r2SCAN+D3(BJ) run on Hf2Sn3Te10 (space group P-3m1), -2% biaxial strain in the (0001) plane finished: atomic volume = 31.2 A^3/atom
HSE run on LaPS (space group Pnma), +3% uniaxial strain along [100] finished: atomic volume = 23.3 A^3/atom
r²SCAN run on In3BN2P2 (space group P3m1), at 6 GPa finished: atomic volume = 16.2 A^3/atom
GFN1-xTB (tight binding) run on Bi3SbSeTe5 (space group R3m) finished: atomic volume = 29.5 A^3/atom
r2SCAN+rVV10 run on VCr7 (space group I4/mmm), at 6 GPa finished: atomic volume = 11.2 A^3/atom
GGA-PBEsol run on TaWZr (space group Imma) finished: atomic volume = 18.9 A^3/atom
HSE run on ordered Mg0.5Hg0.5S (space group Cm) finished: atomic volume = 24.2 A^3/atom
PET-OMAD-S (machine-learned potential) run on Ga7Ge5 (space group Cm) (remark: doubtful) finished: atomic volume = 18.0 A^3/atom
rev-vdW-DF2 run on Sn2ZrS3Te3 (space group P3m1) finished: atomic volume = 27.1 A^3/atom
MACE-MPA-0 (machine-learned potential) run on FeTa5 (space group Cmmm) finished: atomic volume = 16.9 A^3/atom
MACE-MPA-0 (machine-learned potential) run on cubic BaO3V, +1.5% uniaxial strain along [111] finished: atomic volume = 13.0 A^3/atom
rev-vdW-DF2 run on 1T-vanadium disulfide, -0.5% biaxial strain in the (10-10) plane finished: atomic volume = 16.5 A^3/atom
PET-OMat-S (machine-learned potential) run on Fe2Ni2PdPt2 (space group C2/m), +0.5% uniaxial strain along [001] finished: atomic volume = 12.8 A^3/atom
r²SCAN run on Ge4InNi3Y2 (space group P-4m2) finished: atomic volume = 17.1 A^3/atom
PET-OMat-S (machine-learned potential) run on ordered HfZrCSe0.5S0.5 (space group P-6m2), P-6m2 order with 37% unlike pairs finished: atomic volume = 15.8 A^3/atom
r²SCAN run on AgAl4Au3O8 (space group R-3m) finished: atomic volume = 11.1 A^3/atom